Calculated properties

3C-SiC [F-43m], Al_C, q = +1, 2 unpaired spins | DFT (r2SCAN) (remark: rough, as its electronic state depends on the k-points) | distance of the aluminum atom from its nominal lattice position: 0.05 angstrom